DFT results

When a Cl atom (bonded to Si of the surface) of reacted SiH2Cl2 (split into ClH2Si (on Si) and Cl (on Si)) on bare Si(111), with adatoms and rest atoms (2×2) (coverage 0.65 per nm²) is calculated with r2SCAN ΔSCF on r2SCAN+rVV10 geometries (remark: not checked against measurements; the real surface's full reconstruction is left out; other products may be lower), the Cl 2p3/2 binding energy shift relative to Cl bonded to Si in gas-phase SiH2Cl2 is -2.69 eV, the Cl 2p3/2 binding-energy shift excluding final-state relaxation, relative to Cl bound to Si in gaseous SiH2Cl2 is -0.30 eV and the final-state term of ΔBE(Cl 2p3/2) vs. gas-phase SiH2Cl2 (reference Cl bonded to Si) is -2.39 eV.

When a Cl atom (in Cl2OW; bonded to W, and to Si and Co of the surface) of reacted WOCl4 (split into Cl2OW (on Co and Si), Cl (on Si) and Cl (on Co and Si)) on (111)-oriented CoSi2 with a bare surface ending in the atomic planes Si, Co, Si (0.91 nm⁻² coverage) is calculated with r2SCAN ΔSCF on r2SCAN+rVV10 geometries (remark: not checked against measurements; other products may be lower), the BE(Cl 2p3/2) + Φ(adsorbate-free surface) − BE(Cl 2p3/2, Cl bonded to W in WOCl4 gas) is -1.61 eV, the Cl 2p3/2 BE shift, initial-state part (adsorbate-free surface WF added, reference: Cl bonded to W in gas-phase WOCl4) is 0.94 eV and the electronic relaxation part of the work-function-corrected chlorine 2p3/2 XPS shift vs. Cl attached to W in WOCl4 vapour (Φ of the adsorbate-free surface added) is -2.55 eV.

When a Cl atom (in Cl3HW; bonded to W; Cl-W 2.27 Å) of the adsorbed product of the step O-WCl4* + AlHMe2 → O-WHCl3* + AlMe2Cl (earlier: WCl5 binds at O-H and loses Cl as HCl) on α-cristobalite SiO2 (101) with silanol number αOH = 4.9 nm⁻² (single silanols) (0.61 nm⁻² coverage) is calculated with HSE06 ΔSCF on r2SCAN+rVV10 geometries (remark: not checked against measurements; the product may have lower forms; less sure, as electrons probably drifted into a level that the hole pulls down), the Cl 2p3/2 binding energy shift relative to Cl bonded to H in gas-phase HCl is -2.61 eV.

We ran HSE06 ΔSCF on r2SCAN+rVV10 geometries on a Cl atom (bonded to 2 Cu of the surface; one of 2 alike) of reacted Si2Cl6 (split into Cl4Si2 (on Cu and O) and 2 × Cl (on Cu)) on bare Cu2O(111) (coverage 0.81 per nm²) (remark: not checked against measurements; another termination may be more stable; the surface is metastable, as it has a lower form; other products may be lower) and found that its Cl 2p3/2 binding energy shift relative to Cl bonded to Si in gas-phase Si2Cl6 is -3.57 eV.

We ran PBEsol ΔSCF on r2SCAN+rVV10 geometries on a Cl atom (bonded to Ge of the surface) of the adsorbed product of the step AlCl3 → AlCl2* + Cl* on clean Ge(100)-p(2×2) surface with asymmetric dimers (0.78 nm⁻² coverage) (remark: not checked against measurements; the product may have lower forms) and found that its Cl 2p3/2 binding energy shift relative to Cl bonded to Al in gas-phase AlCl3 is -3.43 eV.

When a Cl atom (bonded to B) of intact adsorbed BCl3 on bare monoclinic HfO2(001) (coverage 0.95 per nm²) is calculated with HSE06 ΔSCF on r2SCAN+rVV10 geometries (remark: not checked against measurements; the surface is metastable, as it has a lower form; at best metastable, as a reacted form is lower; a bond of the surface opens), the Cl 2p3/2 binding energy shift relative to Cl bonded to B in gas-phase BCl3 is -1.93 eV.

When a Cl atom (in Cl3Si; bonded to Si) of the adsorbed product of the step SiCl4 → SiCl3* + Cl* on bare (0001)-oriented cobalt surface (1.19 nm⁻² coverage) is calculated with RPBE ΔSCF on r2SCAN+rVV10 geometries (remark: not checked against measurements; the product may have lower forms), the BE(Cl 2p3/2) + Φ(adsorbate-free surface) − BE(Cl 2p3/2, Cl bonded to Si in SiCl4 gas) is -2.92 eV.

We ran r2SCAN ΔSCF on r2SCAN+rVV10 geometries on a Cl atom (bonded to 3 Mo of the surface; one of 2 alike) of reacted TaCl5 (split into Cl3Ta (on Mo) and 2 × Cl (on Mo)) on bare (110)-oriented molybdenum surface (0.89 nm⁻² coverage) (remark: not checked against measurements; other products may be lower) and found that its ΔEB(Cl 2p3/2) + Φ(adsorbate-free surface), relative to the average over 5 Cl bonded to Ta in gaseous TaCl5 is -1.90 eV, its initial-state part of the Cl 2p3/2 shift (relative to Cl bonded to Ta in gaseous TaCl5, a mean over 5 such atoms, after adding the adsorbate-free surface's work function) is 0.72 eV and its final-state (screening) part of the Cl 2p3/2 shift (relative to Cl bonded to Ta in gaseous TaCl5, a mean over 5 such atoms, after adding the adsorbate-free surface's work function) is -2.62 eV.

When a Cl atom (in ClH2Si; bonded to Si, and to Zr of the surface) of the adsorbed product of the step O-H* + SiH2Cl2 → O-SiH2Cl* + HCl on hydroxylated monoclinic ZrO2(-111) surface (4.5 bridging OH/nm²) (0.75 nm⁻² coverage) is calculated with PBEsol ΔSCF on r2SCAN+rVV10 geometries (remark: not checked against measurements; the product may have lower forms), the Cl 2p3/2 binding energy shift relative to Cl bonded to Si in gas-phase SiH2Cl2 is -3.05 eV.

We ran HSE06 ΔSCF on r2SCAN+rVV10 geometries on a Cl atom (bonded to Si, and to Ti of the surface; one of 2 alike) of intact adsorbed SiH2Cl2 on clean anatase TiO2(101) (0.86 nm⁻² coverage) (remark: not checked against measurements; at best metastable, as a reacted form is lower) and found that its Cl 2p3/2 binding energy shift relative to Cl bonded to Si in gas-phase SiH2Cl2 is -0.38 eV.

When a Cl atom (bonded to 3 Zn of the surface) of reacted TiCl4 (split into Cl3Ti (on F, O and Zn) and Cl (on Zn)) on fluorinated wurtzite ZnO(10-10) with 11.9 F per nm² (0.75 nm⁻² coverage) is calculated with r2SCAN ΔSCF on r2SCAN+rVV10 geometries (remark: not checked against measurements; the surface is metastable, as it has a lower form; other products may be lower), the Cl 2p3/2 binding energy shift relative to Cl bonded to Ti in gas-phase TiCl4 is -0.02 eV, the Cl 2p3/2 binding-energy shift excluding final-state relaxation, relative to Cl bound to Ti in gaseous TiCl4 is 1.17 eV and the final-state term of ΔBE(Cl 2p3/2) vs. gas-phase TiCl4 (reference Cl bonded to Ti) is -1.19 eV.

When a Cl atom (bonded to Cl, and to Si of the surface) of intact adsorbed Cl2 on pristine β-Si3N4(0001) (0.67 nm⁻² coverage) is calculated with r2SCAN ΔSCF on r2SCAN+rVV10 geometries (remark: not checked against measurements; the surface is metastable, as it has a lower form; at best metastable, as a reacted form is lower; less sure, as electrons probably drifted into a level that the hole pulls down), the Cl 2p3/2 core-electron binding energy shift (ΔCEBE) relative to Cl bound to Cl in an isolated Cl2 molecule is -1.27 eV and the screening contribution to the Cl 2p3/2 binding energy shift vs. Cl bonded to Cl in gaseous Cl2 is -2.70 eV.

We ran HSE06 ΔSCF on r2SCAN+rVV10 geometries on a Cl atom (bonded to In of the surface) of the adsorbed product of the step MoO2Cl2 → MoO2Cl* + Cl* on pristine InAs(110) (0.64 nm⁻² coverage) (remark: not checked against measurements; the product may have lower forms) and found that its Cl 2p3/2 binding energy shift relative to Cl bonded to Mo in gas-phase MoO2Cl2 is -4.18 eV.

When a Cl atom (bonded to 2 Ga of the surface) of reacted ZrCl4 (split into Cl3Zr (on Ga and O) and Cl (on Ga)) on pristine β-Ga2O3(010) (0.73 nm⁻² coverage) is calculated with PBEsol ΔSCF on r2SCAN+rVV10 geometries (remark: not checked against measurements; the surface is metastable, as it has a lower form; other products may be lower), the Cl 2p3/2 binding energy shift relative to Cl bonded to Zr in gas-phase ZrCl4 is -0.39 eV.

We ran PBEsol ΔSCF on r2SCAN+rVV10 geometries on a Cl atom (in Cl4Ta; bonded to Ta, and to Ti of the surface; Cl-Ta 2.53 Å, Cl-surface Ti 2.90 Å) of reacted TaCl5 (split into Cl4Ta (on Si and Ti) and Cl (on Ti)) on clean (001) face of TiSi2 in the C54 structure (0.64 nm⁻² coverage) (remark: not checked against measurements; the thin slab distorts; the surface is metastable, as it has a lower form; other products may be lower) and found that its ΔEB(Cl 2p3/2) + Φ(adsorbate-free surface), relative to the average over 5 Cl bonded to Ta in gaseous TaCl5 is -3.24 eV.

We ran HSE06 ΔSCF on r2SCAN+rVV10 geometries on a Cl atom (bonded to Hf, and to 2 La of the surface) of intact adsorbed HfCl4 on hydroxylated hexagonal La2O3(0001) (10.0 OH/nm²) (0.83 nm⁻² coverage) (remark: not checked against measurements; one of several forms of this termination; the surface is metastable, as it has a lower form; a bond of the surface opens; a little less sure, as it converged slowly) and found that its Cl 2p3/2 binding energy shift relative to Cl bonded to Hf in gas-phase HfCl4 is -3.97 eV.

When a Cl atom (bonded to 3 Ru of the surface; one of 2 alike) of reacted WCl6 (split into Cl4W (on O and Ru) and 2 × Cl (on Ru)) on (2×2)-O_hcp/Ru(0001) at θ_O = 0.25 (0.99 nm⁻² coverage) is calculated with RPBE ΔSCF on r2SCAN+rVV10 geometries (remark: not checked against measurements; other products may be lower), the BE(Cl 2p3/2) + Φ(adsorbate-free surface) − BE(Cl 2p3/2, Cl bonded to W in WCl6 gas) is -2.11 eV.

When a Cl atom (in Cl4Ta; bonded to Ta; one of 2 alike) of the adsorbed product of the step TaCl5 → TaCl4* + Cl* on bare (111)-oriented aluminum surface (0.91 nm⁻² coverage) is calculated with RPBE ΔSCF on r2SCAN+rVV10 geometries (remark: not checked against measurements; the product may have lower forms), the ΔEB(Cl 2p3/2) + Φ(adsorbate-free surface), relative to the average over 5 Cl bonded to Ta in gaseous TaCl5 is -3.42 eV.

We ran r2SCAN ΔSCF on r2SCAN+rVV10 geometries on a Cl atom (in Cl3Si; bonded to Si, and to Cu of the surface; one of 2 alike) of reacted SiCl4 (split into Cl3Si (on Cu) and Cl (on Cu)) on bare (100)-oriented copper surface (0.99 nm⁻² coverage) (remark: not checked against measurements; other products may be lower) and found that its BE(Cl 2p3/2) + Φ(adsorbate-free surface) − BE(Cl 2p3/2, Cl bonded to Si in SiCl4 gas) is -2.88 eV, its Cl 2p3/2 BE shift, initial-state part (adsorbate-free surface WF added, reference: Cl bonded to Si in gas-phase SiCl4) is -0.13 eV and its electronic relaxation part of the work-function-corrected chlorine 2p3/2 XPS shift vs. Cl attached to Si in SiCl4 vapour (Φ of the adsorbate-free surface added) is -2.75 eV.

When a Cl atom (in Cl4Nb; bonded to Nb, and to Ir of the surface; Cl-Nb 2.82 Å, Cl-surface Ir 2.41 Å) of reacted NbCl5 (split into Cl4Nb (on Ir and O) and Cl (on Ir)) on Ir(111), with a quarter layer of O in fcc hollows (2×2) (coverage 0.98 per nm²) is calculated with r2SCAN ΔSCF on r2SCAN+rVV10 geometries (remark: not checked against measurements; other products may be lower), the ΔEB(Cl 2p3/2) + Φ(adsorbate-free surface), relative to the average over 5 Cl bonded to Nb in gaseous NbCl5 is -2.68 eV, the initial-state part of the Cl 2p3/2 shift (relative to Cl bonded to Nb in gaseous NbCl5, a mean over 5 such atoms, after adding the adsorbate-free surface's work function) is -0.08 eV and the final-state (screening) part of the Cl 2p3/2 shift (relative to Cl bonded to Nb in gaseous NbCl5, a mean over 5 such atoms, after adding the adsorbate-free surface's work function) is -2.60 eV.

When a Cl atom (bonded to Ti of the surface) of reacted PCl3 (split into Cl2P (on Ti) and Cl (on Ti)) on pristine TiN(100) (0.86 nm⁻² coverage) is calculated with PBEsol ΔSCF on r2SCAN+rVV10 geometries (remark: not checked against measurements; other products may be lower), the BE(Cl 2p3/2) + Φ(adsorbate-free surface) − BE(Cl 2p3/2, Cl bonded to P in PCl3 gas) is -5.48 eV.

When a Cl atom (bonded to 3 Ag of the surface) of the adsorbed product of the step TiCl4 → TiCl3* + Cl* on bare (111)-oriented silver surface (0.87 nm⁻² coverage) is calculated with RPBE ΔSCF on r2SCAN+rVV10 geometries (remark: not checked against measurements; the product may have lower forms), the BE(Cl 2p3/2) + Φ(adsorbate-free surface) − BE(Cl 2p3/2, Cl bonded to Ti in TiCl4 gas) is -3.98 eV.

We ran PBEsol ΔSCF on r2SCAN+rVV10 geometries on a Cl atom (in Cl3Si; bonded to Si, and to Si of the surface) of reacted SiCl4 (split into Cl3Si (on C and Si) and Cl (on Si)) on 4H-SiC slab with a bare (11-20) face (0.93 nm⁻² coverage) (remark: not checked against measurements; other products may be lower) and found that its Cl 2p3/2 binding energy shift relative to Cl bonded to Si in gas-phase SiCl4 is -0.67 eV.

We ran RPBE ΔSCF on r2SCAN+rVV10 geometries on a Cl atom (bonded to Ta, and to Si of the surface) of intact adsorbed TaCl5 on clean NiSi(010) surface (indexed in Pnma with b as the shortest axis) (0.89 nm⁻² coverage) (remark: not checked against measurements; the thin slab distorts; the surface is metastable, as it has a lower form; at best metastable, as a reacted form is lower) and found that its ΔEB(Cl 2p3/2) + Φ(adsorbate-free surface), relative to the average over 5 Cl bonded to Ta in gaseous TaCl5 is -1.93 eV.

We ran RPBE ΔSCF on r2SCAN+rVV10 geometries on a Cl atom (bonded to 3 W of the surface; one of 2 alike) of reacted WCl6 (split into Cl4W (on W) and 2 × Cl (on W)) on bare (110)-oriented tungsten surface (0.88 nm⁻² coverage) (remark: not checked against measurements; other products may be lower) and found that its BE(Cl 2p3/2) + Φ(adsorbate-free surface) − BE(Cl 2p3/2, Cl bonded to W in WCl6 gas) is -1.32 eV.

We ran PBEsol ΔSCF on r2SCAN+rVV10 geometries on a Cl atom (in Cl4Ta; bonded to Ta, and to In of the surface; Cl-Ta 2.55 Å, Cl-surface In 2.51 Å) of reacted TaCl5 (split into Cl4Ta (on In and O) and Cl (on In)) on (111)-oriented bixbyite In2O3 with a bare surface (0.56 nm⁻² coverage) (remark: not checked against measurements; other products may be lower) and found that its Cl 2p3/2 binding energy shift with respect to the mean Cl bonded to Ta in the free TaCl5 molecule (5 atoms) is -1.86 eV.

We ran r2SCAN ΔSCF on r2SCAN+rVV10 geometries on a Cl atom (bonded to Cl, and to Ga of the surface) of intact adsorbed Cl2 on pristine In0.5Ga0.5As(110) (0.69 nm⁻² coverage) (remark: not checked against measurements; the alloy is an ordered stand-in; at best metastable, as a reacted form is lower; less sure, as electrons probably drifted into a level that the hole pulls down) and found that its Cl 2p3/2 core-electron binding energy shift (ΔCEBE) relative to Cl bound to Cl in an isolated Cl2 molecule is -4.16 eV and its screening contribution to the Cl 2p3/2 binding energy shift vs. Cl bonded to Cl in gaseous Cl2 is -3.85 eV.

We ran HSE06 ΔSCF on r2SCAN+rVV10 geometries on a Cl atom (bonded to Si; Cl-Si 2.09 Å; one of 2 alike) of intact adsorbed Si2Cl6 on bare GaN(10-10) (coverage 1.01 per nm²) (remark: not checked against measurements; partly dissociated, with a bond stretched by over 18%; at best metastable, as a reacted form is lower) and found that its Cl 2p3/2 binding energy shift relative to Cl bonded to Si in gas-phase Si2Cl6 is -1.90 eV.

When a Cl atom (bonded to Si; Cl-Si 2.20 Å) of intact adsorbed Si2Cl6 on (100)-oriented Si0.5Ge0.5 with a bare surface (tilted dimers, p(2×2) superstructure) (0.82 nm⁻² coverage) is calculated with PBEsol ΔSCF on r2SCAN+rVV10 geometries (remark: not checked against measurements; one random arrangement of the alloy; at best metastable, as a reacted form is lower), the Cl 2p3/2 binding energy shift relative to Cl bonded to Si in gas-phase Si2Cl6 is -3.27 eV.

We ran HSE06 ΔSCF on r2SCAN+rVV10 geometries on a Cl atom (bonded to Hf; Cl-Hf 2.31 Å; one of 2 alike) of intact adsorbed HfCl4 on bare diamond(100), with symmetric dimers (2×1) (coverage 0.99 per nm²) (remark: not checked against measurements; a lower magnetic state wasn't used) and found that its Cl 2p3/2 binding energy shift relative to Cl bonded to Hf in gas-phase HfCl4 is -1.46 eV.

When a Cl atom (bonded to Si; one of 4 alike) of intact adsorbed Si2Cl6 on bare AlN(10-10) (coverage 1.08 per nm²) is calculated with r2SCAN ΔSCF on r2SCAN+rVV10 geometries (remark: not checked against measurements; at best metastable, as a reacted form is lower), the Cl 2p3/2 binding energy shift relative to Cl bonded to Si in gas-phase Si2Cl6 is -0.53 eV, the Cl 2p3/2 binding-energy shift excluding final-state relaxation, relative to Cl bound to Si in gaseous Si2Cl6 is 0.62 eV and the final-state term of ΔBE(Cl 2p3/2) vs. gas-phase Si2Cl6 (reference Cl bonded to Si) is -1.15 eV.

When a Cl atom (bonded to Si, and to Rh of the surface; one of 3 alike) of intact adsorbed SiHCl3 on bare (111)-oriented rhodium surface (1.01 nm⁻² coverage) is calculated with r2SCAN ΔSCF on r2SCAN+rVV10 geometries (remark: not checked against measurements; at best metastable, as a reacted form is lower), the BE(Cl 2p3/2) + Φ(adsorbate-free surface) − BE(Cl 2p3/2, Cl bonded to Si in SiHCl3 gas) is -0.97 eV, the Cl 2p3/2 BE shift, initial-state part (adsorbate-free surface WF added, reference: Cl bonded to Si in gas-phase SiHCl3) is 1.47 eV and the electronic relaxation part of the work-function-corrected chlorine 2p3/2 XPS shift vs. Cl attached to Si in SiHCl3 vapour (Φ of the adsorbate-free surface added) is -2.44 eV.